First-principles data

DFT-r2SCAN run on Zn at the fcc Cu Σ5 (310)[001] symmetric tilt GB, one impurity atom per 0.81 nm² (remark: this method missed its lab check) finished: E_seg at the most favorable segregation site, relative to a substitutional site in bulk Cu (negative if bound) = -0.18 eV